At the DFT (r2SCAN) level, Zn at the coincidence interface of Ru(0001) with β-Si3N4(0001) (Γ = 1/1.58 atoms/nm², 25:3 interface supercell, twisted by 30°, Si3N4 lattice strained 2.6% and 2.6%) (remark: not checked against measurements; an idealized interface, with no sites tried inside the Si3N4; includes a transfer of charge that parted faces wouldn't have) shows a free-surface segregation energy of a solute from a substitutional site in bulk Ru to the Si3N4 fracture surface (negative if bound) of -0.70 eV.
At the optB88-vdW//rev-vdW-DF2 level, WO2Cl on Si-terminated tetragonal WSi2(112) (remark: the same calculation in rev-vdW-DF2 missed its lab check on binding energies) shows a ΔG of adsorption at 200 °C and a pressure of 10 Pa, harmonic adsorbate model of -3.21 eV, a ΔG of adsorption at 300 °C and a pressure of 10 Pa, harmonic adsorbate model of -2.91 eV and a ΔG of adsorption at 400 °C and a pressure of 10 Pa, harmonic adsorbate model of -2.61 eV.
At the ωB97M-V//ωB97X-D3(BJ) level, the gas-phase dissociation IrCp(C4H6)⁻ (rearranged) → Ir(C4H6)⁻ + Cp (ligand: butadiene) (remark: not checked against measurements; the ion is at best metastable) shows an E_diss at 0 K of 3.79 eV.
At the r2SCAN+rVV10 level, one H2 molecule in amorphous SiO2 of low density (at one cell's bottleneck, in a ring of 10 Si and 10 O atoms, centred 2.84 Å from the nearest atom of the undisturbed glass, closest contact H to O 2.56 Å) (remark: the glass is a bond-switching model; the top is approximate, as no saddle converged) shows a hop distance over the barrier of 3.8 Å, a largest shift in position of a glass atom from before to after the hop of 0.1 Å, a saddle-point energy of that single hop relative to its higher-energy endpoint (lower-precision settings) of 0.02 eV and an energy barrier for that single jump from its lower-energy side at coarser settings of 0.04 eV.
According to ωB97M-V/SMD//B3LYP-D4, the aqueous reaction Ge(OH)3-NHGe(OH)3 + F⁻ (Ge–N cleavage, cluster model of an oxidized Ge nitride surface) (with 3 extra explicit water molecules and 1 M etchant, via an associative route) (remark: this method missed its lab check) has a Gibbs free energy of the fourth transition state (Ge-N bond cleavage) relative to the separated reactants at 25 °C of 33.3 kJ mol⁻¹ and a relative Gibbs energy of the post-reaction complex (25 °C, separated reactants as zero) of -11.3 kJ mol⁻¹.
At the r2SCAN+rVV10 level, zinc blende GaN with Yb on 33.3% of the cation sites (stress-free, one quasi-random Ga32Yb16N48 cell) (remark: not checked against measurements) shows a unit-cell edge length a of 4.703 Å.
According to B3LYP-D4/C-PCM, the first intermediate in the aqueous cleavage of the Ge-Ge bond of GeF3-GeH3 (a cluster model of germanium) by HF2⁻ (3 further explicit waters, etchant at 1 mol/L, associative path; at this point: adduct) has a distance between the central Ge and the leaving Ge of 2.441 Å.
According to ωB97M(2)//PBE0-D3(BJ), the gas-phase reaction InH2(NHMe) → InH + MeNH2 (remark: not checked against measurements) has a one-step enthalpy of the transition state relative to the reactants at 298 K of 206.8 kJ mol⁻¹.
According to transition-state theory on rev-vdW-DF2//r2SCAN+rVV10, the reaction MoO2Cl2 → MoO2Cl* + Cl* at a full inhibitor layer of methanesulfonic acid (bound by MeSO3H → CH3SO3* + ½ H2; 5.9 per nm²) on clean Mo(110) (1.54 nm² slab cell, gas phase at 10 Pa) (remark: not checked against measurements; from a constrained structure, not a true saddle; the inhibitors move aside, over an unknown barrier; the top may be a constrained point on the way into the layer; with estimated vibrations) has a log10(k/s⁻¹) from the adsorbed state at 400 °C of 3.9.
At the r2SCAN with semicore states level, an O atom (bonded to 2 In and 1 Zn at 1.97 to 2.07 Å) in amorphous In-Ga-Zn oxide (In:Ga:Zn = 5:1:3) (defect-free, quenched sample 4) (remark: such values missed their lab check; a learned potential made the glass) shows a ¹⁷O C_Q of 5.03 MHz.
According to PBEsol on rescaled r2SCAN geometries, a free-standing [111] nanowire (d = 0.56 nm) of cubic RuSi (space group Pm-3m) (10-atom Ru5Si5 repeat unit) has a density of states at the Fermi level of 0.421 states/(eV atom).
At the r2SCAN+rVV10 level, Ta(NMe2)5 adsorbed on bare rutile SnO2(110) (non-dissociative adsorption, θ = 0.78 nm⁻²) (remark: partly dissociated, with a bond stretched by over 18%; the gap nearly closes, so it's sensitive to the cell and method) shows a non-local van der Waals contribution to the adsorption energy of -1.20 eV.